Calculated properties

formula  space group  system  theory  remark  result
Ti4RuCoCu2  P4mm  -  PET-OMat-S (machine-learned potential)  -  isotropic shear modulus μ (Hill approximation) 64.98 GPa; Hill-averaged Young's modulus 169.8 GPa; c11 217.0 GPa; c12 119.3 GPa; c13 108.0 GPa; c33 209.9 GPa
HfIr3B4  P6_3/m  neutral Hf antisite on the Ir site, 32-atom cell, chemical potentials of the pure elements  r2SCAN+D3(BJ)  -  defect formation enthalpy ΔH_f 0.36 eV
Zr2TiSi2  P4/mbm  V substituting for Ti, 1 in 6  DFT (PBEsol)  -  N(E) within ~0.4 eV of E_F 0.818 states/eV per atom
Rb2MnSe2  Ibam  -  r2SCAN+rVV10  not the ground state  largest on-site spin moment 4.429 μB
TaMoN  P4/nmm  (110) slab, d_slab = 10.8 Å  MS-B86bl  doubtful: it includes the strain energy of another functional's geometry  E_surf 2.36 J/m^2
ordered ScP0.5As0.5  R-3m  (11-20) slab, d_slab = 3.8 Å  DFT (r2SCAN)  -  calculated direct band gap 1.315 eV
Sc6IrTe2  P31m  -  HISS  -  N(E) within ~0.4 eV of E_F 0.695 states/eV per atom
FeIr4Al3  P4/mmm  neutral Fe vacancy, 32-atom supercell  PBEsol+DMFT  -  max. long-lived d moment (PM state) 2.935 μB; largest instantaneous d-shell magnetic moment 3.072 μB
TaSi3C4  Amm2  neutral Ta vacancy, 32-atom cell, from the pure elements  SevenNet-0 (machine-learned potential)  -  defect formation enthalpy ΔH_f 5.51 eV
BiGaSnTe  R3m  sheet, 2 layers  HSE06+D3(BJ)  -  calculated direct band gap 0.304 eV
ordered In0.4Al0.4Ga0.2As0.8Sb0.2  Imm2  -  DFT (r2SCAN)  -  average volume per atom 26.2 Å³/atom
ordered Mg0.5Zn0.25Hg0.25Se  Cm  -  DFT (r2SCAN)  -  average volume per atom 26.1 Å³/atom